Calculated properties

When MnP-type NiSi with P substituted on Ni sites at the (111) twin boundary (one solute per 1.14 nm² of boundary area) is calculated with GGA-PBEsol (remark: not checked against measurements; the cut leaves faces that lie above the crystal's plain ones), the Rice-Wang change in the work of separation per solute atom (negative if embrittling) (solute at its most stable site on either fracture surface) is -2.45 eV.
We ran HISS on interstitial C near the interface of Al2O3 on 4H-SiC(0001) (4.4 Å into the 4H-SiC from interface 1, the Si face, (0001), of 4H-SiC against Al2O3, bonded to 1 C + 2 Si at charge +2, bonded to 1 C + 3 Si at charge -2) (remark: one site in one model; the same calculation in HSE06 missed its lab check) and found that its transition level above valence band of 4H-SiC (+2/+1) is 1.10 eV, its transition level above valence band of 4H-SiC (+1/0) is 1.82 eV, its transition level above valence band of 4H-SiC (0/-1) is 2.73 eV and its transition level above valence band of 4H-SiC (-1/-2) is 3.24 eV.
When a free-standing (-111) film of 6 cation layers cut from monoclinic (P21/c) ZrO2 (2×1 cell, bare, doped with 2 La for Zr and 1 O vacancy per 89 Å² cell, dopants in the second cation layer) is calculated with r2SCAN on r2SCAN+rVV10 geometries (remark: not checked against measurements), the solution energy (taking up hexagonal La2O3 and giving off monoclinic ZrO2) is 0.864 eV per La and the change on doping in the vacuum-level step (face near the dopants minus far face) is -0.18 eV.
When a 3-atom Pd cluster on Mo(110), with half a layer of O in threefold hollows (2×1) (lowest form found, including any reaction with the surface) is calculated with r2SCAN+rVV10 (remark: it reacts with the surface, and a lower structure may well be missing), the shortest Pd-Pd distance within the cluster is 2.93 Å, the shortest distance to a surface Mo atom is 2.47 Å, the net Bader charge on the cluster is -1.10 e, the net Hirshfeld spin moment on the cluster is 0.0 μB and the adhesion energy against the free cluster frozen in this shape (positive if bound) is 10.70 eV.
We ran r2SCAN on HSE06 geometries on Ca on the Ga site complexed with Sc on the Ga site (CaGa–ScGa) in gallium(III) nitride (charge 0, spin 1/2, about C1 symmetry, nucleus: N with 4 Ga at 1.92 to 1.96 Å, 2.88 Å from the atom with the most spin) and found that its quadrupole coupling eQVzz/h of ¹⁴N is 0.27 MHz and its net spin on the atom (in its Voronoi cell) is 0.068 electrons.
We ran HSE on Sr on the Ga site (SrGa) in GaAl7N8 [Cm] (ordered phase of the alloy) (remark: a charge may not be stable; a lower state may be missing; the host's gap may be too narrow; not checked against measurements) and found that its transition level above valence band (+2/+1) is 0.16 eV and its transition level below conduction band (+2/+1) is 5.07 eV.
When the removal of one surface atom as GeO(g) on Si0.5Ge0.5(100)-(2×1) precovered with 1 ML Cl (one per dimer atom), after adsorptive uptake of 13.1 O/nm² (1.23 nm² supercell) is calculated with HSE06//r2SCAN+rVV10 (remark: not checked against measurements; a rebuilt layer, which a real surface needn't reach; an upper bound; one random arrangement of the alloy), the removal energy (at the easiest site found, with any ligands taken from the surface) is 2.29 eV.
We ran r2SCAN with HSE06 band edges on interstitial Cu (Cu_i) in MgZnO2 [Pmc2_1] (chemically ordered alloy, growth conditions giving the lowest formation energy, Δμ(Cu) = 0 eV with respect to elemental Cu) (remark: a lower state may be missing; not checked against measurements) and found that its formation energy with Fermi level at valence band top (charge +1) is 0.19 eV and its formation energy with Fermi level in mid gap is 2.13 eV.
When Ir interstitial in a-InGaZnO4 (mean of per-cell minimum-energy sites) is calculated with r²SCAN (remark: not checked against measurements; a learned potential made the glass; charge or spin leaves the guest in some cells; a charge between them is left out, as it didn't stay on the guest; inside a band), the transition level above valence band (+3/-1) is 1.55 eV.
When Ga interstitial in a-La2O3 (in charge state +1, E_F = (E_VBM + E_CBM)/2, averaged over the most favourable site per cell) is calculated with HSE06 on r2SCAN geometries (remark: not checked against measurements; a learned potential made the glass; the glass settled further in some cells; charge or spin leaves the guest in some cells; this method may prefer other sites), the solution energy (against a free Ga atom) is -2.99 eV.
We ran r²SCAN on CdTe (F-43m) with P on 6.25% of the Te sites (9.0×10²⁰ cm⁻³) (periodic array of neutral dopants, at the undoped r2SCAN+rVV10 lattice, no spin-orbit coupling) (remark: not checked against measurements) and found that its Fermi level below the valence band edge (undoped host with as many holes in rigid bands) is 0.198 eV and its density of states at the Fermi level (undoped host with as many holes in rigid bands) is 7.1e+21 per eV per cm³.
When a surface Hf atom (bonded to 6 O, and to N of the adsorbate; 1.8 Å below the adsorbate-free surface's top heavy atom) beside the adsorbed product of the step O-Sn(NMe2)3* + H2O → O-Sn(NMe2)2(OH)* + HNMe2 (earlier: Sn(NMe2)4 binds at O-H and loses NMe2 as HNMe2) on OH-terminated m-HfO2(-111) (terminal OH: 2.3 nm⁻², bridging OH: 2.3 nm⁻²) (surface concentration Γ = 0.76 nm⁻²) is calculated with r2SCAN ΔSCF on r2SCAN+rVV10 geometries (remark: its lab check passed, but had no case like this; the product may have lower forms; less sure for a transition metal in a compound), the core-level Hf 4f7/2 binding-energy shift (relative to the substrate's own line) is 0.09 eV, the initial-state part of the Hf 4f7/2 shift (relative to the substrate's own line) is 0.08 eV and the final-state (screening) part of the Hf 4f7/2 shift (relative to the substrate's own line) is 0.01 eV.
When Zn on the Al site complexed with interstitial H (Zn_Al–H_i) in alpha-aluminum oxide [R-3c] (charge +1, spin 1/2, about C1 symmetry, nucleus: Al with 6 O at 1.82 to 1.98 Å, 1.89 Å from the atom with the most spin) is calculated with HSE (remark: the isotropic part lacks core polarization), the principal ²⁷Al hyperfine value (smallest in size) is -22.1 MHz, the principal ²⁷Al hyperfine value (middle in size) is -24.8 MHz and the principal ²⁷Al hyperfine value (largest in size) is -25.3 MHz.
We ran harmonic transition-state theory on RPBE//rev-vdW-DF2 on the reaction Ir(MeCp)(cod)* → Ir(cod)* + (MeCp)* on Ir(111) precovered with 1.2 (MeCp) per nm² (1.61 nm² cell, cod: 1,5-cyclooctadiene) (remark: the path may rise further; any barrier to entering the layer is left out; only an estimate, as no saddle converged; may be too fast, as any rise to the separated fragments isn't counted) and found that its log10 of the reaction probability per collision from the gas (300 °C, if the layer doesn't block it) is -27.8.
We ran PBEsol on r2SCAN geometries on solute Be atoms in Ni2Al3 [P-3m1] (chemical potentials bounded by the elemental phases or spontaneous vacancy formation, competing compounds not considered) (remark: the same calculation in r2SCAN missed its lab check; this route is in doubt) and found that its equilibrium activation energy of diffusion by Ni vacancies, from its most stable site (Ni-rich) is 6.02 eV, its equilibrium activation energy of diffusion by Al vacancies, from its most stable site (Ni-rich) is 3.06 eV, its equilibrium activation energy of diffusion by Ni vacancies, from its most stable site (Al-rich) is 2.97 eV and its equilibrium activation energy of diffusion by Al vacancies, from its most stable site (Al-rich) is 5.18 eV.
When K on the C site (KC) in silicon carbodiimide nitride [Aea2] is calculated with HSE (remark: this charge state isn't settled), the distance from the K atom to its nearest neighbour, N (charge -1) is 2.50 Å, the displacement of the K atom from the lattice site (charge -1) is 2.41 Å, the distance from the K atom to its nearest neighbour, N (charge -2) is 2.56 Å and the displacement of the K atom from the lattice site (charge -2) is 1.55 Å.